D019 Ti3In (P63/mmc), +1% biaxial strain in the (0001) plane, other dimensions held | r2SCAN | ⟨dNN⟩: 2.938 Å | smallest first-neighbour distance of titanium: 2.934 Å | longest Ti–neighbour distance in the first coordination sphere: 3.006 Å